First-principles data

| compound | space group | case | observed | method | remark | result |
|---|---|---|---|---|---|---|
| amorphous In-Ga-Zn oxide (In:Ga:Zn = 4:1:1) | - | O atom (bonded to 4 In; 2.66 Å from the defect) at an O vacancy holding two H (charge 0; as two H on metals; the missing O was bonded to 3 In; nearest metals In at 2.1 Å, In at 2.2 Å, In at 2.2 Å, In at 3.0 Å and In at 3.4 Å) | - | HSE06 on r²SCAN geometries | such values missed their lab check; a learned potential made the glass | ¹⁷O quadrupole coupling constant (C_Q) -1.84 MHz |
| 16-formula-unit cell of α-PbO2-phase TiO2 containing 1 Ga and 1 P in place of Ti atoms | - | lowest-energy configuration found, zero stress | - | HSE06 on r²SCAN+rVV10 geometries | the same calculation in r2SCAN+rVV10 missed its lab check; the rutile cell can't hold a distortion that may lower it; these methods wrongly put other TiO2 phases below rutile; the α-PbO2-type cell's phonons weren't tested | E − E_rutile 25.9 meV per formula unit |
| a-In-Ga-O (cation ratio In:Ga = 1:5) | - | O atom (bonded to 1 In and 2 Ga; 3.10 Å from the defect) at interstitial H (charge -1; as a hydroxyl; nearest metals Ga at 2.5 Å, In at 2.7 Å, Ga at 2.7 Å, Ga at 2.9 Å and Ga at 2.9 Å) | - | LAK on r²SCAN geometries | such values missed their lab check; a learned potential made the glass; metals trap two of the electrons, and in HSE06 such forms are almost never as stable as charge +1 | ¹⁷O quadrupole coupling constant (C_Q) 4.61 MHz |
| CuAu-type InGaAs2 | - | Si_Ga-V_As complex, net charge 0 e, In/Ga ordering on alternate (001) planes, unlike the near-random real alloy | - | DFT-r2SCAN | such values missed their lab check, which had only other elements; one k-point can split like atoms by about 0.3 eV | ΔE_B(Ga 2p) w.r.t. perfect bulk (initial-state approx., 1 atom, 6.0 Å from defect center) -0.16 eV |
| surface decomposition of SiI2OH* to SiIOH* + I* on the Si termination of Mo5Si3(110) | - | - | - | rev-vdW-DF2 | this method missed its lab check | activation barrier relative to the adsorbed reactant 0.29 eV |
| short-circuited Mo(110)/ZrO2(001)/Mo(110) capacitor with a polar Pca2_1 film | - | 8 cation planes thick, bcc Mo strained to fit the film, abrupt single-domain model, polarization counted from cubic fluorite, with 1/2 O removed for each outermost cation at its top interface, polarized toward the top interface, at the interface that the polarization points toward | - | r²SCAN+rVV10 | not checked against measurements; the film reconstructed here | d(outermost film cations–first electrode plane) 2.46 Å; corrugation of the electrode plane nearest the film 0.28 Å; Bader charge per unit area of the electrode half nearer the interface -2.39 e/nm²; ⟨q_Bader⟩ of the film's outermost O atoms -1.28 e; z(outermost O) − z(outermost cations) in the film (z pointing outward) 0.96 Å |
| cubic Co(7 7 5) slab | Fm-3m | vicinal to (111), no surface reconstruction | Co (Fm-3m): mean surface energy = 2.282 J/m² (high temperature, near melting point) | DFT-PBEsol | not checked against measurements | γ_surf 2.65 J/m² |
| CC(O)CHCO/Rh(100) adsorption system | - | - | - | rev-vdW-DF2 | - | minimum adsorbate–surface C–Rh distance 1.98 Å; minimum adsorbate–surface O–Rh distance 2.12 Å; r_max(C–C), adsorbate-internal bonds 1.51 Å; r_max(C–O), adsorbate-internal bonds 1.33 Å; C–H bond distance in the adsorbate 1.09 Å |
| wurtzite AlN | P63mc | C on N's site next to Ti on Al's site, charge +1, spin 1/2, about C3v symmetry, nucleus: Al with 3 N at 1.87 to 1.89 Å and 1 C at 1.98 Å, 1.98 Å from the atom with the most spin, mean of 3 alike | - | PBEsol on HSE06 geometries | - | aluminum-27 nuclear quadrupole coupling eQV_zz/h 3.61 MHz; atomic spin population (Voronoi partitioning) 0.008 electrons |
| an intermediate of the gas-phase protolysis RhF6 + HCl → RhClF5 + HF | - | quartet, whose only reacting bonds are the old Rh-F and the new H-F | - | PBE0-D3(BJ)//ωB97X-D3(BJ) | not checked against measurements | relative enthalpy ΔH at 298 K (isolated reactants taken as zero) -59.1 kJ/mol |
| bare β-Ga2O3 (010) surface | - | surface Ga atom (bonded to H and 3 O; level with the adsorbate-free surface's top heavy atom) beside reacted trisilylamine (split into H8NSi3 (on Ga and O) and H (on Ga)), θ = 0.73 nm⁻² | - | PBEsol ΔSCF on r²SCAN+rVV10 geometries | its lab check passed, but had no case like this; the surface is metastable, as it has a lower form; other products may be lower | Ga 2p3/2 relative binding energy (substrate line set to zero) 0.18 eV |
| the reaction HfCp2N* → HfCp2* + N* on Hf/N-terminated HfN(100) | - | - | - | RPBE//rev-vdW-DF2 | an adsorbate's ring lies on the surface, and has nearly left its metal; the barrier may be far too high, as the path may not begin at the reactant's lowest pose | activation barrier relative to the adsorbed reactant 2.54 eV |